Computed values

orthorhombic ordered Zr0.5Ti0.5Si [No. 26], (010) slab, d_slab = 15.5 Å
functional: GGA-PBE
average nearest-neighbor distance: 2.533 angstrom
extent of the slab's atomic coordinates along the surface normal: 14.50 angstrom
minimum interatomic distance: 2.387 angstrom

tetragonal MgCrO4 (magnesium chromate) [No. 141], (110) slab, d_slab = 7.0 Å
functional: r²SCAN
remark: doubtful
average nearest-neighbor distance: 1.724 angstrom
extent of the slab's atomic coordinates along the surface normal: 6.609 angstrom
minimum interatomic distance: 1.660 angstrom

TiVC2 [R-3m], (10-10) surface, 4.3 Å film
functional: GGA-PBE
average nearest-neighbor distance: 1.966 angstrom
extent of the slab's atomic coordinates along the surface normal: 3.620 angstrom
minimum interatomic distance: 1.878 angstrom

eta-AuSn4 [No. 68], (001) slab, d_slab = 9.8 Å
functional: r²SCAN
average nearest-neighbor distance: 2.787 angstrom
extent of the slab's atomic coordinates along the surface normal: 8.818 angstrom
minimum interatomic distance: 2.744 angstrom

Ti, (11-20) film, about 9 Å thick, with Nb for the outermost Ti
functional: GGA-PBE
average nearest-neighbor distance: 2.771 angstrom
thickness t measured between outermost atomic centres: 6.952 angstrom
substituent–host nearest-neighbor distance in the film: 2.753 angstrom

1T'-molybdenum ditelluride, nanosheet, thickness of 2 layers
functional: PBE+D3(BJ)
average nearest-neighbor distance: 2.732 angstrom

Ruddlesden-Popper barium orthoplumbate [No. 139], (001) slab, d_slab = 6.6 Å
functional: GGA-PBEsol
average nearest-neighbor distance: 2.353 angstrom
extent of the slab's atomic coordinates along the surface normal: 4.268 angstrom
minimum interatomic distance: 2.134 angstrom

SnO2 (tin dioxide), (100) surface slab, ≈12 Å thick, O → S substitution at the outermost O sites
functional: GGA-PBEsol
average nearest-neighbor distance: 2.106 angstrom
thickness t measured between outermost atomic centres: 12.88 angstrom
substituent–host nearest-neighbor distance in the film: 2.377 angstrom

HfNbCN [P4/mmm], (110) surface, 6.7 Å film
functional: GGA-PBE
average nearest-neighbor distance: 2.191 angstrom
extent of the slab's atomic coordinates along the surface normal: 4.750 angstrom
minimum interatomic distance: 2.086 angstrom

BaCu [P63/mmc], (10-10) surface, 11.7 Å film
functional: GGA-PBE
average nearest-neighbor distance: 2.874 angstrom
extent of the slab's atomic coordinates along the surface normal: 10.20 angstrom
minimum interatomic distance: 2.468 angstrom

cubic cobalt diselenide, (001) slab, d_slab = 8.8 Å
functional: GGA-PBE
average nearest-neighbor distance: 2.379 angstrom
extent of the slab's atomic coordinates along the surface normal: 7.368 angstrom
minimum interatomic distance: 2.362 angstrom

trigonal ordered ZnSe0.5Te0.5 [No. 156], (11-20) slab, d_slab = 8.4 Å
functional: r²SCAN
average nearest-neighbor distance: 2.454 angstrom
extent of the slab's atomic coordinates along the surface normal: 6.954 angstrom
minimum interatomic distance: 2.373 angstrom

Ga3N2As [I-4m2], (100) surface, 3.5 Å film
functional: GGA-PBE
average nearest-neighbor distance: 1.964 angstrom
extent of the slab's atomic coordinates along the surface normal: 5.827 angstrom
minimum interatomic distance: 1.863 angstrom

VSiC2 [R3m], (11-20) surface, 4.6 Å film
functional: GGA-PBEsol
average nearest-neighbor distance: 1.840 angstrom
extent of the slab's atomic coordinates along the surface normal: 3.181 angstrom
minimum interatomic distance: 1.804 angstrom

epsilon-tantalum nitride [No. 189], (10-10) slab, d_slab = 6.0 Å
functional: GGA-PBE
average nearest-neighbor distance: 1.984 angstrom
extent of the slab's atomic coordinates along the surface normal: 4.567 angstrom
minimum interatomic distance: 1.925 angstrom

rhombohedral PbSnSe2 [No. 166], (11-20) slab, d_slab = 8.7 Å
functional: GGA-PBE
average nearest-neighbor distance: 2.813 angstrom
extent of the slab's atomic coordinates along the surface normal: 6.566 angstrom
minimum interatomic distance: 2.781 angstrom